Calculations on monoclinic SbB2N3 (C2/m) with rev-vdW-DF2 yield a volume of 12 Å³/atom.
Calculations on tetragonal ordered Sn0.5Ge0.25Si0.25O2 (I-4) (under biaxial strain of +0.8% in the (110) plane) with MACE-MPA-0+D3(BJ) (machine-learned potential) yield a volume of 10 Å³/atom.
Calculations on orthorhombic WTi (Pmmn) with EAM (force field) (remark: doubtful: it relaxed to a cell whose proportions differ from the given one's by over 8%) yield a volume of 18 Å³/atom.
With GGA-PBEsol, we obtain for hexagonal Co3Hf3Ge2Si (P-6) a volume of 15 Å³/atom.